{"compound": "amorphous InGaZnO4 generated with a cooling rate of 270 K/ps", "system": "O atom (bonded to 3 In and 1 Zn at 2.00 to 2.20 Å), no defects, quench #3", "method": "r2SCAN with semicore states", "remark": "such values missed their lab check; a learned potential made the glass", "oxygen-17 quadrupolar coupling C_Q [MHz]": 3.32}